DFT results

| compound | case | functional | remark | quadrupole coupling C_Q of ⁷¹Ga [MHz] |
|---|---|---|---|---|
| a-InGaZnO<sub>4</sub> at a low density of 5.53 g/cm³ | Ga atom (bonded to 4 O at 1.83 to 1.86 Å), pristine, quenched model 5 | r²SCAN with semicore states | such values missed their lab check; a learned potential made the glass | -5.6 |